{"compound": "BaSrCuO2Br", "space_group": "R3m, No. 160", "system": "(11-20) face, 8.2-Å-thick slab", "method": "DFT-LDA", "IP [eV]": 3.3}
{"compound": "LiAsSe2", "space_group": "Cc, No. 9", "method": "revPBE+D3(BJ)", "remark": "doubtful: it includes the strain energy of another functional's geometry", "formation energy from the elements [eV atom⁻¹]": -0.6}
{"compound": "TiVTe4", "space_group": "P2/m, No. 10", "system": "nanosheet, 2-layer stack", "method": "PBE+D3(BJ)", "cleaving energy [J m⁻²]": 0.7}
{"compound": "Au3NbSeS3", "space_group": "R3m, No. 160", "method": "DFT (PBE)", "calculated electronic band gap [eV]": 0.4}